Computed values

SnP2N4 (space group Cmm2) by r²SCAN => energy offset between the first and second valence bands 0.00 eV
Sr2H3I (space group P-3m1) by r²SCAN => energy offset between the first and second valence bands 2.33 eV
HfP2S8 (space group P-4n2) by r2SCAN+rVV10 => energy offset between the first and second valence bands 0.00 eV
Pd(SO4)2 (space group C2/m) by r2SCAN+rVV10 => energy offset between the first and second valence bands 0.28 eV
colquiriite-type LiSrGaF6 by r²SCAN => energy offset between the first and second valence bands 0.00 eV
Ti2Ni2GaSb (space group I-42d) by r²SCAN => energy offset between the first and second valence bands 0.00 eV
K2TaVO6 (space group P4mm) by r²SCAN => energy offset between the first and second valence bands 0.55 eV
RbLaPo2 (space group R-3m) by r2SCAN+rVV10 => energy offset between the first and second valence bands 0.00 eV